| crystal | symmetry | case | method | remark | result |
|---|---|---|---|---|---|
| monoclinic Cd2Hg2SeTeS2 | Cm | - | r2SCAN | - | mean distance from S to its 4 nearest neighbours 2.593 Å |
| marcasite-type NiSe2 | Pnnm | (100) surface, 7.3 Å film | HSE06 | doubtful: it includes the strain energy of another functional's geometry | surface energy 0.69 J/m² |
| triclinic GeFCl | P1 | neutral vacancy on the Cl sublattice (VCl) (2-fold site), periodic cell with 36 atoms | rVV10 | - | mean outward shift of the defect site's first shell of neighbours -0.388 Å; largest shift of a host atom 1.194 Å |
| W2Pt3Pd | Pmm2 | (110) surface, 9.0 Å film | vdW-DF2 | doubtful: it includes the strain energy of another functional's geometry | surface energy 1.38 J/m² |
| triclinic TiTaNb3 | P-1 | neutral vacancy on the Ti sublattice (VTi), 30-atom cell, chemical potentials of the pure elements | HSE06 | doubtful: it includes the strain energy of another functional's geometry | formation energy 3.09 eV |
| rhombohedral IrPtTe6 | R-3 | (10-10) surface, film thickness 9.4 Å | r2SCAN | - | surface energy 0.49 J/m² |
| Sc3AgAl3Ge2 | P31m | neutral Sc-on-Al antisite, 27-atom cell, from the pure elements | LDA | doubtful: it includes the strain energy of another functional's geometry | formation energy 0.03 eV |
| orthorhombic W2B3 | Imm2 | (100) surface, film thickness 4.5 Å | PBEsol | - | surface energy 3.88 J/m² |
| rhombohedral Nb3W4 | R-3m | (0001) surface, film thickness 12.9 Å | PBEsol | - | density of states within about 0.2 eV of the Fermi level 0.734 states/eV per atom |
| rhombohedral niobium gallium carbide | R-3m | (11-20) surface, film thickness 7.8 Å | PBEsol | - | surface energy 2.65 J/m² |
| orthorhombic Zn2CdHgAs8 | C222 | - | r2SCAN | - | volume 23.5 Å³ per atom |
| Ti5Si3 | P63/mcm | W substituting for Ti (8-fold site), 1 in 20 | HSE06 | - | density of states within about 0.4 eV of the Fermi level 0.420 states/eV per atom |